{"compound": "monoclinic SnGeSiS6", "space_group": "Cc, #9", "method": "DFT-LDA", "calculated energy gap [eV]": 1.62}
{"compound": "monoclinic YInN2", "space_group": "P21/m, #11", "method": "r2SCAN meta-GGA", "calculated energy gap [eV]": 1.08}